First-principles data

Fm-3m Li2S(110) on I4/mmm Ba2ZrO4(001), fit 2 | r2SCAN+rVV10 with HSE06 band edges | valence offset (film less substrate): 0.348 eV | conduction offset (film less substrate): 0.0625 eV
R-3 CaSnO3(10-14) on P4/nmm CaHI(001), fit 2 | r2SCAN+rVV10 with HSE06 band edges | valence offset (film less substrate): -0.898 eV | conduction offset (film less substrate): -0.00875 eV
hexagonal InN (11-20)/cubic BP (111)B heterojunction | r2SCAN+rVV10 with HSE06 band edges | valence offset (film less substrate): -0.543 eV | conduction offset (film less substrate): -1.81 eV
tetragonal GeO2 (110)/orthorhombic BaPbO3 (100) heterojunction | r2SCAN+rVV10 with HSE06 band edges | valence offset (film less substrate): -0.627 eV | conduction offset (film less substrate): 2.60 eV